Simulation summary

DFT-PBEsol predicts that ordered Na0.5Li0.5S [P3m1] has an electron band mass of 0.50 m_e.
DFT-PBE predicts that ScYAl2O6 [P4/mmm] has an electron band mass of 0.72 m_e.